First-principles data

rev-vdW-DF2 predicts that the band of the O-H stretch of OH bonded to two Zr (the lower in wavenumber of 2 such; one mode per cell) at the reacting site after the step O-H* + MoO2Cl2 → O-MoO2Cl* + HCl on hydroxylated (-111) surface of monoclinic ZrO2 with 4.5 bridging OH groups per nm² (cell area 1.3 nm²) (remark: the product may have lower forms) has a ⟨d⟩ of the stretching bonds of 0.974 angstrom.

transition-state theory on r2SCAN+rVV10 gives pyridine adsorbed on pristine Mo(110) (A = 1.12 nm², P = 10 Pa) a log10 of the equilibrium fractional coverage by the intact molecule at 250 °C, ignoring reactions of 0.0.